Simulation summary

CsSrTiBr₆ (space group P1)
functional: r2SCAN+U+rVV10
calculated least direct gap: 1.69 eV

K₃NdDy₂O₆ (space group C2/m)
functional: HSE06
remark: 4f levels left out
calculated least direct gap: 5.46 eV

Mn3TiSb2(PO4)6 (space group P1)
functional: HSE06
calculated least direct gap: 2.26 eV
calculated band gap with spin-orbit coupling: 2.09 eV

CaMnPH (space group P4/nmm)
functional: HSE06
calculated least direct gap: 1.59 eV

NaCuHfSeS2 (space group Cmcm)
functional: HSE06
calculated least direct gap: 1.24 eV
calculated band gap with spin-orbit coupling: 1.22 eV
calculated least direct gap with spin-orbit coupling: 1.22 eV

Na₃POS₃ (sodium trithiophosphate) (space group Cmc2₁)
functional: HSE06
calculated least direct gap: 4.08 eV
calculated band gap with spin-orbit coupling: 4.08 eV

Gd7LuO12 (space group I212121)
functional: HSE06
calculated least direct gap: 5.22 eV

HgZnSe2 (space group Pnma)
functional: HSE06
calculated least direct gap: 1.21 eV
calculated band gap with spin-orbit coupling: 1.19 eV
calculated least direct gap with spin-orbit coupling: 1.19 eV

SrCr₂O₄ (space group Pnma)
functional: HSE06
calculated least direct gap: 3.91 eV

VSb3(PO4)6 (space group R3)
functional: HSE06
calculated least direct gap: 2.94 eV
calculated band gap with spin-orbit coupling: 2.93 eV

BaLaAgTeS2 (space group Cmcm)
functional: HSE06
calculated least direct gap: 1.93 eV
calculated band gap with spin-orbit coupling: 1.82 eV
calculated least direct gap with spin-orbit coupling: 1.84 eV

La₂I₅ (space group P2₁/m)
functional: HSE06
calculated least direct gap: 0.88 eV
calculated band gap with spin-orbit coupling: 0.70 eV

CuRuBr6 (space group C2/m)
functional: HSE06
calculated least direct gap: 1.44 eV

MgInCrO4 (space group P4122)
functional: HSE06
calculated least direct gap: 3.44 eV

NaHSO₄ (sodium bisulfate) (space group P2₁/c)
functional: HSE06
calculated least direct gap: 7.65 eV
calculated band gap with spin-orbit coupling: 7.65 eV

SrPdS₂ (space group Cmcm)
functional: HSE06
calculated least direct gap: 1.57 eV
calculated band gap with spin-orbit coupling: 1.45 eV

CS₂ (carbon disulfide) (space group Cmce)
functional: HSE06
calculated least direct gap: 3.85 eV
calculated band gap with spin-orbit coupling: 3.85 eV

La2Si2O7 (space group P21/c)
functional: HSE06
calculated least direct gap: 6.40 eV
calculated band gap with spin-orbit coupling: 6.30 eV

Cs₃Rb₂OsO₆ (space group C2/m)
functional: HSE06
calculated least direct gap: 1.38 eV

K₂Na₂NpS₄ (space group C2/m)
functional: HSE06
calculated least direct gap: 2.78 eV

Na₂LiCoF₆ (space group I4/m)
functional: HSE06
calculated least direct gap: 5.32 eV
calculated band gap with spin-orbit coupling: 5.24 eV

AcCuMgSe₃ (space group P2₁/m)
functional: r2SCAN
calculated least direct gap: 1.19 eV
calculated band gap with spin-orbit coupling: 1.16 eV

RbLiB₂Br₈ (space group R3̄)
functional: HSE06
calculated least direct gap: 5.99 eV
calculated band gap with spin-orbit coupling: 5.84 eV
calculated least direct gap with spin-orbit coupling: 5.94 eV

ZrGeTeSe3 (space group Cmc21)
functional: HSE06
calculated least direct gap: 1.00 eV
calculated band gap with spin-orbit coupling: 0.86 eV
calculated least direct gap with spin-orbit coupling: 0.96 eV

K₂RhCl₂F₄ (space group I4/mmm)
functional: HSE06
calculated least direct gap: 1.98 eV

La(H₂PO₂)₃·H₂O (space group P1̄)
functional: HSE06
calculated least direct gap: 6.91 eV
calculated band gap with spin-orbit coupling: 6.87 eV

Cs₃CoF₅ (space group I4/mcm)
functional: r2SCAN+U
calculated least direct gap: 4.34 eV

BiCuGe₂O₆ (space group C2/c)
functional: HSE06
calculated least direct gap: 2.72 eV
calculated band gap with spin-orbit coupling: 2.30 eV
calculated least direct gap with spin-orbit coupling: 2.35 eV

C₃H₆NO₅PZn (space group P2₁/c)
functional: HSE06
calculated least direct gap: 6.58 eV
calculated band gap with spin-orbit coupling: 6.58 eV

C₃H₈ON₂ (space group P2₁2₁2)
functional: HSE06
calculated least direct gap: 6.22 eV
calculated band gap with spin-orbit coupling: 6.22 eV

CoSCl (space group Pmmn)
functional: r2SCAN+rVV10
calculated least direct gap: 0.20 eV

Fr₂SeO₃ (space group P3̄m1)
functional: HSE06
calculated least direct gap: 5.44 eV
calculated band gap with spin-orbit coupling: 5.31 eV
calculated least direct gap with spin-orbit coupling: 5.40 eV